[DD-RSH-CAM] ordered In0.125Al0.875N in Cm, No. 8, yttrium atom occupying an indium lattice site (YIn), an ordered alloy: zero phonon line (electron capture at charge +1) = 4.38 eV, relaxation energy (electron capture at charge +1) = 0.83 eV, mean phonon energy (electron capture at charge +1) = 70 meV, lower bound on the Huang Rhys factor (electron capture at charge +1) = 11.7, classical barrier to nonradiative capture (electron capture at charge +1) = 3.83 eV, emission peak if radiative (electron capture at charge +1) = 3.56 eV